Co₃GeO₄ [I4̄2m] by r2SCAN+rVV10 => net moment 0.9 μB/atom
NdRu₂CP [Cmcm] by GGA-PBEsol => net moment 0.6 μB/atom